Calculated properties

Within r²SCAN, the Si 2p level in orthorhombic Bi₂SiO₅ (Cmc2₁, #36) (reference: silicon, in space group 227) is found to have a binding energy from the valence band top of 99.95 eV, a binding energy shift of 1.16 eV, an initial state part of the shift of -0.71 eV and a screening part of the shift of 1.86 eV.
The Ru 3d5/2 level in FeSi-type RuGe was studied in HSE, where its binding energy from the valence band top equals 278.00 eV.
Within r²SCAN, the N 1s core level of Mg3N2 (Ia-3) (reference: TiN, in space group 225) is found to have a binding energy from the valence band top of 394.42 eV, a binding energy shift of -2.75 eV, an initial state part of the shift of -3.67 eV and a screening part of the shift of 0.91 eV.
Within r²SCAN, the Ti 2p level in triclinic ordered Hf₀.₂₅Ti₀.₇₅O₂ (P1̄, #2) (reference: titanium, in space group 194) is found to have a binding energy from the valence band top of 455.50 eV, a binding energy shift of 1.70 eV, an initial state part of the shift of 0.14 eV and a screening part of the shift of 1.56 eV.
The O 1s core level of α-NbO2 (I41/a) (reference: IrO2, in space group 136) was studied in r²SCAN, where its binding energy from the valence band top equals 530.17 eV, its binding energy shift equals 0.17 eV, its initial state part of the shift equals -0.73 eV and its screening part of the shift equals 0.90 eV.
The Bi 4f level in rhombohedral BiSb₃Te₆ (R3̄m, #166) (reference: bismuth, in space group 166) was studied in r²SCAN, where its binding energy from the valence band top equals 157.77 eV, its binding energy shift equals 0.77 eV, its initial state part of the shift equals 0.70 eV and its screening part of the shift equals 0.06 eV.
Within r²SCAN, the Ag 3d level in monoclinic Ag₂CO₃ (P2₁/m, #11) (reference: silver, in space group 225) is found to have a binding energy from the valence band top of 367.73 eV, a binding energy shift of -0.57 eV, an initial state part of the shift of -1.87 eV and a screening part of the shift of 1.30 eV.
The S 2p3/2 level in orthorhombic barium yttrium sulfide (BaY₂S₄) (Pnma, #62) was studied in HSE, where its binding energy from the valence band top equals 159.52 eV.
Within HSE, the Y 3d5/2 level in monoclinic yttrium aluminum nitride (YAl₇N₈) (Cm, #8) is found to have a binding energy from the valence band top of 152.29 eV.
Within r²SCAN, the O 1s level in monoclinic lead oxide (Pb₂O₃) (P2₁/c, #14) (reference: IrO2, in space group 136) is found to have a binding energy from the valence band top of 528.02 eV, a binding energy shift of -1.98 eV, an initial state part of the shift of -2.47 eV and a screening part of the shift of 0.49 eV.
The Mg 2p3/2 level in orthorhombic magnesium vanadium oxide (MgVO₃) (Cmcm, #63) was studied in r2SCAN+U, where its binding energy from the valence band top equals 50.59 eV.
Within r²SCAN, the O 1s core level of MgTa2O6 (P42/mnm) (reference: IrO2, in space group 136) is found to have a binding energy from the valence band top of 528.34 eV, a binding energy shift of -1.66 eV, an initial state part of the shift of -3.24 eV and a screening part of the shift of 1.57 eV.
The Ba 3d level in triclinic BaMn₂(P₂O₇)₂ (P1̄, #2) (reference: barium, in space group 229) was studied in r²SCAN, where its binding energy from the valence band top equals 779.58 eV, its binding energy shift equals -0.92 eV, its initial state part of the shift equals -3.28 eV and its screening part of the shift equals 2.37 eV.
The N 1s level in orthorhombic MgGeN₂ (reference: TiN, in space group 225) was studied in r²SCAN, where its binding energy from the valence band top equals 395.18 eV, its binding energy shift equals -1.99 eV, its initial state part of the shift equals -3.14 eV and its screening part of the shift equals 1.16 eV.
Within HSE, the O 1s level in orthorhombic scandium chromium oxide (ScCrO₃) (Pnma, #62) is found to have a binding energy from the valence band top of 527.33 eV.
Within HSE, the Tl 4f7/2 level in TlSe-type TlInTe₂ is found to have a binding energy from the valence band top of 116.73 eV.
Within HSE, the Te 3d5/2 level in tetragonal BiGaTeCl₄ (I4̄, #82) is found to have a binding energy from the valence band top of 568.37 eV.
The Hf 4f level in tetragonal Hf₃SiO₈ (I4̄2m, #121) (reference: hafnium, in space group 194) was studied in r²SCAN, where its binding energy from the valence band top equals 14.47 eV, its binding energy shift equals 0.27 eV, its initial state part of the shift equals -1.69 eV and its screening part of the shift equals 1.96 eV.
Within HSE, the O 1s core level of Mg2TiO4 (P4122) is found to have a binding energy from the valence band top of 526.21 eV.
The Nb 3d5/2 level in rhombohedral lithium tantalum niobium oxide (Li₄TaNb₃O₁₂) (R3, #146) was studied in HSE, where its binding energy from the valence band top equals 202.76 eV.
Within HSE, the Cd 3d5/2 core level of HgCdTe2 (P-4m2) is found to have a binding energy from the valence band top of 402.28 eV.
Within r²SCAN, the Sr 3d level in trigonal SrGe₄O₉ (P321, #150) (reference: strontium, in space group 225) is found to have a binding energy from the valence band top of 131.84 eV, a binding energy shift of -2.36 eV, an initial state part of the shift of -4.58 eV and a screening part of the shift of 2.22 eV.
Within HSE, the V 2p3/2 level in VO₂(M2) (C2/m, #12) is found to have a binding energy from the valence band top of 512.64 eV.
Within r²SCAN, the Mg 2p level in trirutile-type Bi₂MgO₆ (reference: magnesium, in space group 194) is found to have a binding energy from the valence band top of 47.16 eV, a binding energy shift of -2.34 eV, an initial state part of the shift of -3.92 eV and a screening part of the shift of 1.58 eV.